Simulation summary

We ran Stillinger-Weber (force field) on Cd2HgZn3Se3Te3 [P31m] and found that its polycrystalline transverse sound velocity is 1.913 km/s and its Debye characteristic temperature from elastic data is 210.5 K.

When a Fe substitutional on Cr in a sheet of CrSiTe₃ (1 of 6 replaced) is calculated with DFT (PBEsol), the total spin moment ms of the cell is 16 μB and the maximum local spin moment is 2.988 μB.

We ran PW91 on a (010)-oriented surface of GaIn₂ [No. 69] (film 11.9 angstroms in thickness) and found that its vacuum work function is 3.77 eV.

When C substituting for N (next to 2 Al and 2 Ga) in GaAl2N3 [P2] (1 in 12) is calculated with DFT-LDA (remark: doubtful: it includes the strain energy of another functional's geometry), the substitution energy is 4.71 eV.

When GaInLi₃ [No. 160] is calculated with vdW-DF-C09, the average DOS within approximately ±0.4 eV of the Fermi level is 0.192 states/eV per atom.

When a (0001)-oriented surface of hcp Ni (film 4.0 angstroms in thickness) is calculated with r2SCAN meta-GGA (remark: doubtful: the cells may be in different spin or electronic states, so their differences needn't come from the stated change), the total magnetic moment per atom is 0.72 μB per atom.

Experimentally, Ag (phase not stated) has a work function of 4.5 eV (W0 in W = W0 + alpha T, extrapolated to 0 K, thermionic emission). We ran DFT (PBEsol) on a (0001)-oriented surface of 4H hexagonal Ag (film 16.3 angstroms in thickness) and found that its vacuum work function is 4.66 eV.

When BiAgOCl₂ [No. 63] is calculated with DFT-LDA (remark: doubtful: differences from other cells or methods may come from unequal k-meshes, smearings or other settings), the conduction-band effective mass is 0.41 m_0.

We ran DFT (PBE) on Ge₃Si [No. 164] and found that its cell parameter a is 4.013 Å and its length of lattice vector c is 13.16 Å.

We ran HSE06@PBE on a (010)-oriented surface of beta-NaFeO2-type MgSiN₂ (film 9.7 angstroms in thickness) and found that its CBM depth below vacuum is 2.25 eV.

When a (010)-oriented surface of WSiGe [No. 59] (film 16.0 angstroms in thickness) is calculated with r2SCAN meta-GGA, the average DOS within approximately ±0.2 eV of the Fermi level is 0.399 states/eV per atom.

When a (101)-oriented surface of epsilon-TiH₂ [No. 139] (film 12.6 angstroms in thickness) is calculated with DFT (PBEsol), the vacuum work function is 4.24 eV.

We ran DFT (PBEsol) on a vanadium substitutional on Nb in Nb₂TaP₃ [No. 187] (1 of 8 replaced) (remark: doubtful: it includes the strain energy of another functional's geometry) and found that its substitution energy is 0.63 eV.

When Ga₂In₃Sb₅ [No. 160] is calculated with DFT (PBE) (remark: doubtful), the average DOS within approximately ±0.4 eV of the Fermi level is 0.056 states/eV per atom.

When the (100) surface of BSbO4 [I-4] (9.6 Å film) is calculated with HSE06@PBE, the CBM depth below vacuum is 3.46 eV.

We ran DFT (PBEsol) on Ge₂BiSb₃Te₈ [No. 1] and found that its cell parameter a is 4.303 Å, its lattice parameter b is 7.333 Å and its length of lattice vector c is 13.25 Å.

When the (11-20) surface of MgZnSSe [P3m1] (6.1 Å film) is calculated with DFT (PBE), the surface energy γ is 0.35 J/m^2.

We ran PBE+D3(BJ) on a neutral S self-interstitial in PtNbSSe₃ [No. 156] (24-atom cell, μi = μi(pure element)) and found that its formation energy is 1.01 eV.

When PbAs₂O₆ [No. 162] is calculated with SevenNet-0 (machine-learned potential), the bulk elastic modulus is 104 GPa.

We ran PBE+D3 on a (100)-oriented surface of Al₃P₂As [No. 44] (film 7.8 angstroms in thickness) and found that its CBM depth below vacuum is 4.34 eV.

We ran DFT (PBE) on A15 AuNb₃ and found that its average DOS within approximately ±0.4 eV of the Fermi level is 1.180 states/eV per atom.

We ran DFT (PBE) on a (100)-oriented surface of AlGa₄P₅ [No. 44] (film 5.8 angstroms in thickness) and found that its mean NN distance is 2.359 Å, its film thickness measured between the outermost atomic centers is 4.318 Å and its minimum interatomic distance is 2.338 Å.

When CuNiO₄ [No. 74] is calculated with DFT (PBEsol) (remark: doubtful), the average DOS within approximately ±0.4 eV of the Fermi level is 0.493 states/eV per atom and the spin polarization ratio near the Fermi energy is 28.66 %.

When a (112̄0)-oriented surface of AlGaSb₂ [No. 160] (film 4.3 angstroms in thickness) is calculated with DFT (PBEsol), the surface energy γ is 0.51 J/m^2.